Simulation summary

HSE06-D3(BJ)//r²SCAN+rVV10 gives the reaction O-H* + O-Ti(C5Me5)(OMe)2* → (O)2Ti(C5Me5)(OMe)* + MeOH (later ligand exchange; following O-H* + Ti(C5Me5)(OMe)3 → O-Ti(C5Me5)(OMe)2* + MeOH; the grafted Ti is bonded to one O of the surface) on amorphous SiO₂ with a surface OH density of 4.1 nm⁻² (1.45 nm² cell) (remark: one patch of a glass that a learned potential made) a calculated energy gap of the unreacted thin slab including surface states of 4.38 eV, an energy of the slab's highest occupied state with respect to vacuum prior to reaction of -6.08 eV, an energy of the slab's lowest unoccupied state relative to the vacuum level before reaction of -1.70 eV and a calculated thin-slab band gap including surface states at the transition state of 3.98 eV.
HSE06-D3(BJ)//r²SCAN+rVV10 predicts that the reaction N-SiH2(NMe2)* + NH3 → N-SiH2(NH2)* + HNMe2 (co-reactant's ligand exchange; following N-H* + SiH2(NMe2)2 → N-SiH2(NMe2)* + HNMe2; the grafted Si is bonded to one NH of the surface) on β-Si₃N₄(0001) with respective NH₂ and NH surface densities of 6.0 and 6.0 nm⁻² (1.50 nm² cell) has a calculated energy gap of the unreacted thin slab including surface states of 4.21 eV, an energy of the slab's highest occupied state with respect to vacuum prior to reaction of -4.99 eV, an energy of the slab's lowest unoccupied state relative to the vacuum level before reaction of -0.78 eV, a calculated thin-slab band gap including surface states at the transition state of 4.03 eV, a calculated final-state band gap E_g of the thin slab (with surface states, without any gas-phase product) of 4.18 eV and an E_HOMO − E_vac of the slab after the reaction step with any gaseous product removed of -4.92 eV.